1. (11-20)-oriented hexagonal GaPtTi surface (space group P6<sub>3</sub>/mmc), 8.7 Å thick film: HSE06 vacuum work function 4.8 eV
2. (11-20)-oriented rhombohedral GaCuPdLa surface (space group R3m), 8.7 Å thick film: PBEsol specific surface energy 1.2 J m⁻²